DFT results

chalcopyrite-type CuPN2, +1.6% uniaxial strain parallel to [001] by DFT (r2SCAN) (remark: without LO-TO splitting) => ω_max(Γ) 1016 1/cm
TaNbMoNi [#216] by WC => formation energy per atom -0.06 eV atom⁻¹
BaCdO2 [#152], cell parameters taken from BaZnO2 by DFT (PBEsol) => minimum optical phonon frequency ω_min at the Γ point (imaginary modes negative) -38.48 1/cm, orientationally averaged electronic relative permittivity εr,∞ 4.946, orientationally averaged refractive index in the long-wavelength limit 2.224, extraordinary minus ordinary refractive index 0.008
MgLu3O [#47] by DFT (r2SCAN) => formation energy per atom -1.18 eV atom⁻¹
Sc4TiO8 [#12], biaxial ε∥ = -0.75%, (010) plane by DD-r²SCANH => calculated E_gap 5.23 eV
rock-salt CaO [Fm-3m] by DFT (r2SCAN) => a-axis length 4.795 Å, calculated density 3.379 g/cc, nearest-neighbor distance averaged over all atoms 2.397 Å, d_min(Ca–any atom) 2.397 Å [lab value: a = 4.811 Å, density = 3.34 g/cm³ (cubic, 298 K)]
Ca2AgAs [#225] by BEEF-vdW => longitudinal sound speed in the polycrystalline material 4.091 km s⁻¹, transverse elastic wave velocity in the polycrystal 2.366 km s⁻¹, elastic-constant Debye temperature TD 266.8 K
CaCuO2 [P4/mmm], +2% uniaxial strain along [100] by DFT (r2SCAN) => atomic volume 11.7 Å3/atom
LuO3 [#63], biaxial ε∥ = -2%, (001) plane by hybrid DFT (HSE06) => calculated E_gap 0.00 eV
Li3PSSe3 [Cm] by PET-OMat-S (machine-learned potential) => G_Hill 11.05 GPa, E_Hill 29.26 GPa, VRH Poisson's ratio 0.324, longitudinal sound speed in the polycrystalline material 3.788 km s⁻¹, transverse elastic wave velocity in the polycrystal 1.932 km s⁻¹, elastic-constant Debye temperature TD 228.3 K
Li2InGaSe4 [#82], +3% uniaxial strain parallel to [001] by r²SCAN+D3(BJ) => elastic strain energy 1.864 meV/atom, uniaxial normal stress (compression negative) 0.869 GPa
Sn5S2Se2Te [R3m] by HSE03 => calculated minimum direct band gap 0.303 eV
InAl2NAs2 [P3m1], -1.5% biaxial strain in the (0001) plane by DFT (r2SCAN) => atomic volume 19.7 Å3/atom
PtPd2 [#139] by DFT (r2SCAN) => elastic-constant Debye temperature TD 251.0 K
Fr2TlGaCl6 [#225] by DFT (PBEsol) => direction-averaged hole mass mh (harmonic mean) 0.698 m_e, G_Hill 9.20 GPa, E_Hill 24.38 GPa, elastic stiffness coefficient c11 46.46 GPa, elastic stiffness coefficient c12 11.48 GPa
PbAg2S2 [P-3m1] by DFT (LDA) (remark: doubtful: it includes the strain energy of another functional's geometry) => formation energy per atom -0.26 eV atom⁻¹